First-principles data

PBEsol predicts that Ga substituting for Al in Sr2Al3Sn (R-3m) (1 in 12) has an average DOS within approximately ±0.4 eV of the Fermi level of 0.421 states/eV per atom. r2SCAN gives Lu3NiPd2Pb3 (#174) an average DOS within approximately ±0.4 eV of the Fermi level of 0.398 states/eV per atom and an excess enthalpy over a mechanical mixture of P-62m LuNiPb and P-62m LuPdPb of 15.50 meV per atom. r2SCAN gives tetragonal SFMO (#87) an average DOS within approximately ±0.4 eV of the Fermi level of 0.175 states/eV per atom, a spin polarization near EF of -99.01 % and a maximum spin magnetic moment on a single atom of 3.855 μ_B. LDA predicts that Hg substituting for Au in LaAuGa2Al4 (P4/mmm) (25% Hg) has an average DOS within approximately ±0.4 eV of the Fermi level of 0.288 states/eV per atom.